| Formula | System | Method | Remark | Result |
|---|---|---|---|---|
| amorphous SiO$_2$ with a surface Si-CH$_3$ density of 4.1 nm⁻² | C atom (in CHF2; bonded to H and 2 F, and to C of the surface) of reacted CF2 (turned into CHF2 (with H from the slab, on C)), at a coverage of 0.69/nm² | r2SCAN ΔSCF on r2SCAN+rVV10 geometries | its lab check passed, but had no case like this; one small patch, and a learned potential made the glass; other products may be lower | E$_B$(C 1s) (adsorbate-free surface E$_{vac}$ = 0, calibrated to one experimental line) 294.59 eV |
| a-HfO$_2$ (6.7 F/nm²) | C atom (bonded to 3 H and Si; one of 3 alike) of intact adsorbed SiMe3(NMe2), at a coverage of 0.84/nm² | PBEsol ΔSCF on r2SCAN+rVV10 geometries | its lab check passed, but had no case like this; one small patch, and a learned potential made the glass; the surface is metastable, as it has a lower form | E$_B$(C 1s) (adsorbate-free surface E$_{vac}$ = 0, calibrated to one experimental line) 290.24 eV |
| clean Ru(0001) | C atom (bonded to 2 C and S, and to Ru of the surface) of intact adsorbed PhSH, at a coverage of 0.99/nm² | PBEsol ΔSCF on r2SCAN+rVV10 geometries | its lab check passed, but had no case like this; at best metastable, as a reacted form is lower | C 1s binding energy (referenced to the Fermi level, calibrated to one measured line) 285.13 eV |
| Mo(110), with half a layer of O in threefold hollows (2×1) | C atom (bonded to 3 H and Si; one of 2 alike) of intact adsorbed SiMe2(NMe2)2, coverage 0.89 per nm² | RPBE ΔSCF on r2SCAN+rVV10 geometries | its lab check passed, but had no case like this; the hole is probably overscreened in this small cell | C 1s binding energy (referenced to the Fermi level, calibrated to one measured line) 284.05 eV |
| bare Si(100) slab with p(2×2) dimer buckling | C atom (bonded to H, N and C; one of 2 alike) of intact adsorbed pyridine, at a coverage of 0.85/nm² | PBEsol ΔSCF on r2SCAN+rVV10 geometries | less sure, as electrons probably drifted into a level that the hole pulls down | E$_B$(C 1s) (adsorbate-free surface E$_{vac}$ = 0, calibrated to one experimental line) 290.79 eV |